Computed values

Sc2GaN3 (I4/mmm) / PET-MAD-S 1.6 (machine-learned potential) / shear modulus (Hill average) 146.1 GPa / Young's modulus (Hill average) 352.2 GPa / elastic constant C11 406.8 GPa / elastic constant C12 45.79 GPa / elastic constant C13 133.5 GPa / elastic constant C33 358.3 GPa
AlB3Sb4 (Pmm2, #25), under 1 GPa / PBE+D3(BJ) / density 5.386 g/cm³ / mean distance to the nearest neighbour 2.230 Å / mean distance from the Sb site to its first shell of neighbours 2.229 Å
Nb4FeSi (P4/mcc) / MACE-MPA-0 (machine-learned potential) / volume 16.3 Å³/atom
LiCdB2 (P-6m2), at 6 GPa / PBE+D3 / density of states within about 0.2 eV of the Fermi level 0.183 states/eV per atom / mean Fermi velocity 9.807 10⁵ m/s